Calculated properties

Within LDA+SOC, HfVO4 in P2/c is found to have a magnetic moment per atom of 0.2 μB/atom.
Within r²SCAN, the (0001) surface of TmH$_3$ in P6$_3$/mmc (12.8-Å-thick slab) (remark: doubtful: the cell isn't fully relaxed) is found to have a magnetic moment per atom of 0.5 μB/atom.
Within r²SCAN, a (10-11) film of Co2PdNi2 (about 9 Å thick (on the ordered crystal's own axes), with Ru for the outermost Pd) is found to have a magnetic moment per atom of 1.2 μB/atom.
Within AM05, the (110) surface of RuCoGaGe in F-43m (4.2 Å film) (remark: doubtful) is found to have a magnetic moment per atom of 0.2 μB/atom.